Simulation summary

With r2SCAN, we obtain for a Zn atom (bonded to 4 O; 2.43 Å from the defect) at interstitial H (charge -1; as a hydroxyl; nearest metals Zn at 2.4 Å, In at 2.5 Å, In at 2.5 Å, In at 2.6 Å and Ga at 2.9 Å) in amorphous InGaZnO4 of low density (5.53 g/cm³) (remark: not checked against measurements; a learned potential made the glass; it may ionize in a larger cell; metals trap two of the electrons, and in HSE06 such forms are almost never as stable as charge +1; without the cell's charged background, about 0.2 eV higher per unit of positive charge; with the core hole its sign may differ) a Zn 1s binding energy shift in the initial-state approximation, relative to the Zn mean in the pristine film of 0.25 eV and a Zn 1s binding energy shift without final-state effects, relative to the same atom in the absence of the defect of -0.02 eV.